crystal & system & method & remark & core-level Ge 3d5/2 binding energy (from the vacuum level of the adsorbate-free surface, calibrated to one measured line) [eV] & core-level Ge 3d5/2 binding-energy shift (relative to the substrate's own line) [eV] \\
\hline
(OH + H)/Ge(100)-(2×1) (one pair per dimer, all OH on one side of the row) & surface Ge atom (bonded to H and 2 Ge, and to C of the adsorbate; 1.5 Å below the adsorbate-free surface's top heavy atom) beside reacted C2H4 (inserted into a surface Ge-Ge bond), at a coverage of 0.78/nm² & HSE06 ΔSCF on r2SCAN+rVV10 geometries & a 3p hole stands in for the 3d one; other products may be lower & 34.17 & 0.22 \\